First-principles data

At the hybrid DFT (HSE06) level, the (110) surface of rutile MgF2 (P42/mnm) (13.1 Å film) shows an electron affinity of 2.28 eV.